Relaxed structures from a DFT study of Ni at the coincidence interface of Ru(0001) with Ta-terminated WC-type TaN(0001)

They can include metastable forms and reference structures, such as a clean host or a free molecule. Learned potentials proposed many of the starting structures, and made any amorphous part.

A slab (N39NiRu95Ta52, net moment 3.7 μB), relaxed in r2SCAN with the first 42 atoms held:
187
Lattice="10.8172 0 0 -5.4086 9.368 0 0 0 34.49" pbc="T T F"
N 2.883 0.714 13.628
N 8.751 2.142 13.628
N 0.848 2.871 13.631
N 4.58 6.51 13.628
N -3.352 7.194 13.631
N 2.492 8.67 13.631
N 5.404 9.367 13.605
N 5.805 1.44 13.663
N 3.747 3.616 13.663
N 6.661 4.31 13.663
N -1.231 5.018 13.668
N 1.672 5.795 13.668
N -0.453 7.921 13.668
Ta 4.495 0.215 15.116
Ta 7.492 1 15.118
Ta -0.374 1.65 15.082
Ta 2.523 2.375 15.118
Ta 5.404 3.122 15.115
Ta 8.376 3.787 15.116
Ta 0.52 4.523 15.118
Ta 3.342 5.363 15.116
Ta 6.198 5.991 15.118
Ta -1.757 6.651 15.118
Ta 1.225 7.56 15.118
Ta 4.16 8.221 15.082
Ta -3.798 8.863 15.082
Ru 4.09 2.314 17.349
Ru 6.762 2.387 17.349
Ru 5.362 4.665 17.349
Ru 2.726 0.024 17.378
Ru 1.235 2.34 17.374
Ru 9.427 2.351 17.378
Ru 2.607 4.584 17.386
Ru -2.748 4.813 17.386
Ru 4.06 6.991 17.378
Ru -4.005 7.124 17.374
Ru 0.128 9.337 17.386
Ru 2.757 9.27 17.374
Ru 5.404 9.367 17.368
Ru -0.106 4.707 17.526
Ru 1.378 6.925 17.526
Ru -1.285 7.102 17.526
Ta 4.573 0.239 6.505
Ta 7.483 0.96 6.504
Ta -0.421 1.682 6.5
Ta 2.493 2.402 6.504
Ta 5.404 3.122 6.507
Ta 8.317 3.843 6.505
Ta 0.412 4.564 6.506
Ta 3.324 5.283 6.505
Ta 6.237 6.003 6.504
Ta -1.668 6.724 6.506
Ta 1.243 7.445 6.506
Ta 4.155 8.165 6.5
Ta -3.748 8.886 6.5
N 10.813 -0.001 7.962
N 2.909 0.721 7.967
N 5.819 1.441 7.971
N 8.732 2.161 7.967
N 0.829 2.884 7.968
N 3.742 3.603 7.971
N 6.653 4.321 7.971
N -1.252 5.043 7.971
N 1.66 5.765 7.971
N 4.573 6.484 7.967
N -3.331 7.203 7.968
N -0.421 7.926 7.971
N 2.49 8.647 7.968
Ta 4.571 0.24 9.365
Ta 7.483 0.96 9.362
Ta -0.419 1.681 9.356
Ta 2.493 2.403 9.362
Ta 5.404 3.122 9.367
Ta 8.318 3.841 9.365
Ta 0.413 4.564 9.366
Ta 3.325 5.285 9.365
Ta 6.238 6.003 9.362
Ta -1.668 6.723 9.366
Ta 1.242 7.446 9.366
Ta 4.156 8.167 9.356
Ta -3.748 8.886 9.356
N 10.813 -0.001 10.786
N 2.908 0.721 10.797
N 5.817 1.44 10.806
N 8.732 2.16 10.797
N 0.832 2.886 10.798
N 3.742 3.606 10.806
N 6.655 4.32 10.806
N -1.249 5.042 10.807
N 1.66 5.768 10.807
N 4.574 6.484 10.797
N -3.33 7.2 10.798
N -0.423 7.924 10.807
N 2.486 8.648 10.798
Ta 4.564 0.237 12.241
Ta 7.479 0.96 12.236
Ta -0.416 1.681 12.221
Ta 2.495 2.406 12.236
Ta 5.404 3.122 12.245
Ta 8.323 3.837 12.241
Ta 0.42 4.567 12.245
Ta 3.326 5.293 12.241
Ta 6.24 6 12.236
Ta -1.669 6.717 12.245
Ta 1.237 7.451 12.246
Ta 4.154 8.169 12.221
Ta -3.75 8.883 12.221
Ru 1.349 0.782 19.499
Ru 4.093 0.775 19.526
Ru 6.78 0.8 19.537
Ru 9.456 0.783 19.498
Ru -0.03 3.121 19.549
Ru 2.704 3.091 19.535
Ru 5.403 3.124 19.515
Ru 8.09 3.162 19.524
Ru 4.025 5.429 19.523
Ru 6.725 5.476 19.533
Ru -2.699 7.829 19.546
Ru 2.712 7.787 19.547
Ru 5.402 7.804 19.507
Ru 1.34 5.42 19.598
Ru -1.393 5.492 19.598
Ru 0.036 7.823 19.596
Ru 2.702 0.01 21.648
Ru 8.118 0 21.648
Ru 10.812 -0.001 21.619
Ru 1.343 2.333 21.64
Ru 4.056 2.336 21.641
Ru 6.756 2.348 21.641
Ru 9.449 2.339 21.641
Ru 5.397 4.682 21.649
Ru 4.059 7.017 21.639
Ru 6.751 7.034 21.638
Ru 5.417 0.015 21.653
Ru -0.018 4.677 21.678
Ru 2.706 4.663 21.653
Ru 8.088 4.686 21.653
Ru -1.356 7.04 21.678
Ru 1.359 7.017 21.677
Ru 1.341 0.782 23.796
Ru 4.051 0.78 23.806
Ru 6.758 0.783 23.808
Ru 9.463 0.785 23.797
Ru -0.009 3.115 23.808
Ru 2.696 3.119 23.805
Ru 5.401 3.124 23.797
Ru 8.107 3.126 23.802
Ru -1.367 5.467 23.812
Ru 1.35 5.463 23.811
Ru 4.042 5.464 23.802
Ru 6.754 5.468 23.805
Ru -2.712 7.808 23.801
Ru -0.004 7.81 23.804
Ru 2.7 7.805 23.801
Ru 5.4 7.81 23.796
Ru 2.695 0.001 25.938
Ru 5.401 0.003 25.941
Ru 1.346 2.345 25.948
Ru 4.052 2.343 25.94
Ru 6.751 2.342 25.941
Ru -0.008 4.683 25.941
Ru 5.401 4.683 25.937
Ru 4.069 7.035 25.919
Ru 6.736 7.038 25.918
Ru 5.401 9.348 25.919
Ru 2.7 9.367 25.937
Ru 9.453 2.345 25.95
Ru 2.696 4.679 25.95
Ru 8.105 4.678 25.951
Ru -1.355 7.029 25.953
Ru 1.341 7.026 25.954
Ru 1.322 0.768 27.976
Ru 4.074 0.798 27.99
Ru 6.731 0.793 27.99
Ru 9.482 0.763 27.976
Ru -0.007 3.137 27.991
Ru 2.698 3.125 27.987
Ru 5.401 3.099 27.991
Ru 8.102 3.123 27.987
Ru -1.35 5.461 27.99
Ru 1.333 5.454 27.991
Ru 4.054 5.49 27.977
Ru 6.753 5.492 27.977
Ru -2.734 7.796 27.975
Ru -0.004 7.809 27.984
Ru 2.725 7.795 27.975
Ni 5.402 7.807 27.959

A slab (N39NiRu95Ta52, net moment 5.2 μB), relaxed in r2SCAN with the first 42 atoms held:
187
Lattice="10.8172 0 0 -5.4086 9.368 0 0 0 34.49" pbc="T T F"
N 2.883 0.714 13.628
N 8.751 2.142 13.628
N 0.848 2.871 13.631
N 4.58 6.51 13.628
N -3.352 7.194 13.631
N 2.492 8.67 13.631
N 5.404 9.367 13.605
N 5.805 1.44 13.663
N 3.747 3.616 13.663
N 6.661 4.31 13.663
N -1.231 5.018 13.668
N 1.672 5.795 13.668
N -0.453 7.921 13.668
Ta 4.495 0.215 15.116
Ta 7.492 1 15.118
Ta -0.374 1.65 15.082
Ta 2.523 2.375 15.118
Ta 5.404 3.122 15.115
Ta 8.376 3.787 15.116
Ta 0.52 4.523 15.118
Ta 3.342 5.363 15.116
Ta 6.198 5.991 15.118
Ta -1.757 6.651 15.118
Ta 1.225 7.56 15.118
Ta 4.16 8.221 15.082
Ta -3.798 8.863 15.082
Ru 4.09 2.314 17.349
Ru 6.762 2.387 17.349
Ru 5.362 4.665 17.349
Ru 2.726 0.024 17.378
Ru 1.235 2.34 17.374
Ru 9.427 2.351 17.378
Ru 2.607 4.584 17.386
Ru -2.748 4.813 17.386
Ru 4.06 6.991 17.378
Ru -4.005 7.124 17.374
Ru 0.128 9.337 17.386
Ru 2.757 9.27 17.374
Ru 5.404 9.367 17.368
Ru -0.106 4.707 17.526
Ru 1.378 6.925 17.526
Ru -1.285 7.102 17.526
Ta 4.573 0.239 6.505
Ta 7.484 0.96 6.504
Ta -0.42 1.682 6.5
Ta 2.493 2.402 6.504
Ta 5.405 3.122 6.507
Ta 8.317 3.843 6.505
Ta 0.412 4.564 6.506
Ta 3.324 5.283 6.505
Ta 6.237 6.003 6.504
Ta -1.667 6.724 6.506
Ta 1.243 7.445 6.506
Ta 4.156 8.165 6.5
Ta -3.747 8.886 6.5
N 10.813 -0.001 7.963
N 2.909 0.721 7.968
N 5.819 1.441 7.972
N 8.732 2.161 7.968
N 0.829 2.884 7.968
N 3.742 3.603 7.972
N 6.653 4.322 7.972
N -1.252 5.043 7.972
N 1.66 5.765 7.972
N 4.573 6.484 7.968
N -3.331 7.203 7.968
N -0.421 7.926 7.972
N 2.49 8.647 7.968
Ta 4.571 0.239 9.365
Ta 7.483 0.96 9.362
Ta -0.419 1.681 9.356
Ta 2.493 2.403 9.362
Ta 5.404 3.122 9.367
Ta 8.318 3.841 9.365
Ta 0.413 4.564 9.366
Ta 3.325 5.285 9.365
Ta 6.238 6.003 9.362
Ta -1.668 6.723 9.366
Ta 1.242 7.446 9.366
Ta 4.155 8.166 9.356
Ta -3.748 8.886 9.356
N 10.813 -0.001 10.786
N 2.908 0.721 10.797
N 5.817 1.44 10.806
N 8.732 2.16 10.797
N 0.832 2.886 10.798
N 3.742 3.606 10.806
N 6.655 4.32 10.806
N -1.249 5.042 10.807
N 1.66 5.768 10.807
N 4.574 6.484 10.797
N -3.33 7.2 10.798
N -0.423 7.924 10.807
N 2.486 8.648 10.798
Ta 4.564 0.237 12.241
Ta 7.479 0.96 12.236
Ta -0.416 1.681 12.221
Ta 2.495 2.406 12.236
Ta 5.404 3.122 12.245
Ta 8.324 3.837 12.241
Ta 0.42 4.567 12.245
Ta 3.326 5.293 12.241
Ta 6.24 6 12.236
Ta -1.669 6.717 12.245
Ta 1.237 7.451 12.246
Ta 4.154 8.169 12.221
Ta -3.75 8.883 12.221
Ru 1.349 0.782 19.506
Ru 4.094 0.778 19.525
Ru 6.779 0.801 19.54
Ru 9.456 0.782 19.501
Ru -0.029 3.121 19.548
Ru 2.707 3.092 19.536
Ru 5.401 3.123 19.513
Ru 8.089 3.162 19.525
Ru 4.026 5.431 19.531
Ru 6.725 5.476 19.536
Ru -2.699 7.829 19.547
Ru 2.713 7.788 19.549
Ru 5.402 7.804 19.501
Ru 1.341 5.42 19.597
Ru -1.393 5.492 19.597
Ru 0.036 7.824 19.597
Ru 2.705 0.009 21.642
Ru 8.116 0.001 21.641
Ru 10.812 0 21.622
Ru 1.342 2.336 21.641
Ru 9.449 2.339 21.638
Ru 6.755 2.35 21.644
Ru 5.398 4.68 21.643
Ru 4.059 7.018 21.641
Ru 6.75 7.035 21.638
Ru 5.413 0.014 21.655
Ru 4.057 2.337 21.651
Ru -0.018 4.677 21.677
Ru 2.703 4.663 21.654
Ru 8.087 4.687 21.653
Ru -1.357 7.04 21.678
Ru 1.36 7.018 21.675
Ru 1.343 0.779 23.797
Ru 4.052 0.791 23.79
Ru 6.758 0.783 23.806
Ru 9.461 0.782 23.795
Ru -0.01 3.12 23.802
Ru 2.707 3.115 23.791
Ru 5.393 3.12 23.782
Ru 8.108 3.126 23.804
Ru -1.364 5.465 23.805
Ru 1.345 5.463 23.807
Ru 4.047 5.465 23.804
Ru 6.751 5.47 23.806
Ru -2.715 7.81 23.802
Ru -0.004 7.81 23.807
Ru 2.702 7.809 23.799
Ru 5.401 7.81 23.795
Ru 2.703 0.012 25.935
Ru 5.395 0.012 25.936
Ru 8.107 0 25.939
Ru 10.811 0.001 25.939
Ru 1.353 2.342 25.932
Ni 4.051 2.345 25.901
Ru 6.741 2.343 25.935
Ru 9.456 2.341 25.942
Ru -0.01 4.684 25.947
Ru 2.705 4.674 25.935
Ru 5.397 4.674 25.935
Ru 8.105 4.685 25.944
Ru -1.36 7.025 25.947
Ru 1.347 7.027 25.946
Ru 4.051 7.026 25.94
Ru 6.753 7.029 25.942
Ru 1.341 0.779 27.967
Ru 4.053 0.803 27.971
Ru 6.758 0.779 27.969
Ru 9.459 0.77 27.987
Ru 0 3.126 27.982
Ru 2.715 3.115 27.969
Ru 5.386 3.114 27.972
Ru 8.097 3.126 27.985
Ru -1.361 5.466 27.989
Ru 1.348 5.455 27.982
Ru 4.051 5.469 27.969
Ru 6.756 5.458 27.986
Ru -2.703 7.814 27.983
Ru -0.01 7.814 27.983
Ru 2.708 7.812 27.986
Ru 5.393 7.813 27.986

A slab (N39NiRu95Ta52, net moment 3.4 μB), relaxed in r2SCAN with the first 42 atoms held:
187
Lattice="10.8172 0 0 -5.4086 9.368 0 0 0 34.49" pbc="T T F"
N 2.883 0.714 13.628
N 8.751 2.142 13.628
N 0.848 2.871 13.631
N 4.58 6.51 13.628
N -3.352 7.194 13.631
N 2.492 8.67 13.631
N 5.404 9.367 13.605
N 5.805 1.44 13.663
N 3.747 3.616 13.663
N 6.661 4.31 13.663
N -1.231 5.018 13.668
N 1.672 5.795 13.668
N -0.453 7.921 13.668
Ta 4.495 0.215 15.116
Ta 7.492 1 15.118
Ta -0.374 1.65 15.082
Ta 2.523 2.375 15.118
Ta 5.404 3.122 15.115
Ta 8.376 3.787 15.116
Ta 0.52 4.523 15.118
Ta 3.342 5.363 15.116
Ta 6.198 5.991 15.118
Ta -1.757 6.651 15.118
Ta 1.225 7.56 15.118
Ta 4.16 8.221 15.082
Ta -3.798 8.863 15.082
Ru 4.09 2.314 17.349
Ru 6.762 2.387 17.349
Ru 5.362 4.665 17.349
Ru 2.726 0.024 17.378
Ru 1.235 2.34 17.374
Ru 9.427 2.351 17.378
Ru 2.607 4.584 17.386
Ru -2.748 4.813 17.386
Ru 4.06 6.991 17.378
Ru -4.005 7.124 17.374
Ru 0.128 9.337 17.386
Ru 2.757 9.27 17.374
Ru 5.404 9.367 17.368
Ru -0.106 4.707 17.526
Ru 1.378 6.925 17.526
Ru -1.285 7.102 17.526
Ni -1.253 5.043 4.746
Ta 4.574 0.241 6.508
Ta 7.483 0.954 6.506
Ta -0.42 1.68 6.495
Ta 2.495 2.4 6.506
Ta 5.402 3.122 6.51
Ta 8.302 3.827 6.492
Ta 0.433 4.558 6.492
Ta 3.329 5.287 6.508
Ta 6.236 6.004 6.499
Ta -1.674 6.745 6.492
Ta 1.245 7.446 6.501
Ta 4.156 8.165 6.5
Ta -3.753 8.889 6.503
N 10.81 0.004 7.958
N 2.909 0.722 7.969
N 5.818 1.44 7.973
N 8.73 2.148 7.969
N 0.835 2.874 7.97
N 3.743 3.603 7.973
N 6.642 4.321 7.973
N -1.252 5.043 7.958
N 1.672 5.77 7.973
N 4.578 6.484 7.963
N -3.342 7.211 7.969
N -0.415 7.936 7.974
N 2.488 8.642 7.963
Ta 4.571 0.239 9.368
Ta 7.483 0.96 9.364
Ta -0.42 1.682 9.355
Ta 2.493 2.403 9.365
Ta 5.405 3.122 9.37
Ta 8.318 3.841 9.363
Ta 0.413 4.564 9.364
Ta 3.326 5.285 9.367
Ta 6.238 6.003 9.362
Ta -1.668 6.723 9.364
Ta 1.243 7.445 9.366
Ta 4.156 8.167 9.356
Ta -3.749 8.887 9.357
N 10.812 0 10.786
N 2.908 0.721 10.799
N 5.817 1.44 10.808
N 8.732 2.16 10.797
N 0.831 2.886 10.798
N 3.742 3.606 10.808
N 6.655 4.32 10.807
N -1.249 5.042 10.803
N 1.66 5.768 10.807
N 4.575 6.484 10.797
N -3.33 7.2 10.798
N -0.423 7.924 10.807
N 2.486 8.646 10.797
Ta 4.564 0.237 12.242
Ta 7.479 0.96 12.237
Ta -0.416 1.681 12.221
Ta 2.495 2.407 12.237
Ta 5.405 3.122 12.246
Ta 8.324 3.837 12.239
Ta 0.42 4.567 12.244
Ta 3.326 5.293 12.241
Ta 6.24 6 12.236
Ta -1.669 6.717 12.244
Ta 1.237 7.45 12.245
Ta 4.154 8.169 12.221
Ta -3.75 8.883 12.221
Ru 1.35 0.783 19.5
Ru 4.092 0.775 19.526
Ru 6.782 0.799 19.537
Ru 9.456 0.783 19.499
Ru -0.03 3.12 19.549
Ru 2.704 3.091 19.534
Ru 5.403 3.125 19.515
Ru 8.089 3.162 19.523
Ru 4.025 5.429 19.523
Ru 6.724 5.476 19.533
Ru -2.699 7.829 19.547
Ru 2.712 7.787 19.548
Ru 5.402 7.804 19.515
Ru 1.341 5.42 19.598
Ru -1.394 5.492 19.598
Ru 0.036 7.823 19.595
Ru 10.812 -0.001 21.618
Ru 1.344 2.333 21.638
Ru 4.056 2.336 21.639
Ru 6.756 2.347 21.639
Ru 9.447 2.339 21.639
Ru 4.059 7.017 21.638
Ru 6.75 7.034 21.637
Ru 2.703 0.009 21.654
Ru 5.417 0.015 21.651
Ru 8.119 0.001 21.654
Ru -0.018 4.677 21.675
Ru 2.707 4.663 21.651
Ru 5.398 4.683 21.655
Ru 8.086 4.685 21.652
Ru -1.356 7.041 21.676
Ru 1.359 7.019 21.675
Ru 1.336 0.777 23.796
Ru 4.052 0.78 23.806
Ru 6.76 0.782 23.808
Ru 9.47 0.779 23.797
Ru -0.008 3.114 23.8
Ru 2.699 3.118 23.799
Ru 5.402 3.124 23.796
Ru 8.105 3.124 23.797
Ru -1.367 5.468 23.805
Ru 1.351 5.463 23.804
Ru 4.045 5.472 23.802
Ru 6.752 5.476 23.805
Ru -2.72 7.806 23.801
Ru -0.004 7.812 23.798
Ru 2.709 7.803 23.801
Ru 5.401 7.809 23.806
Ru 5.403 0.006 25.94
Ru 1.347 2.349 25.936
Ru 4.057 2.34 25.938
Ru 6.748 2.34 25.939
Ru 9.455 2.35 25.938
Ru -0.007 4.682 25.917
Ru 2.692 4.675 25.938
Ru 5.403 4.688 25.941
Ru 8.111 4.676 25.939
Ru -1.349 7.026 25.941
Ru 1.338 7.023 25.942
Ru 4.09 7.045 25.948
Ru 6.716 7.05 25.949
Ru 5.403 9.325 25.949
Ru -2.717 9.366 25.942
Ru 2.706 9.363 25.942
Ru 1.342 0.822 27.961
Ru 4.064 0.791 27.994
Ru 6.743 0.785 27.995
Ru 9.467 0.819 27.96
Ru -0.005 3.139 27.974
Ru 2.7 3.123 27.975
Ru 5.403 3.111 27.995
Ru 8.103 3.121 27.975
Ru 4.016 5.447 27.961
Ru 6.792 5.449 27.962
Ru -1.347 5.459 27.974
Ru 1.334 5.453 27.975
Ru -2.678 7.784 27.96
Ru -0.003 7.809 27.973
Ru 2.669 7.78 27.96
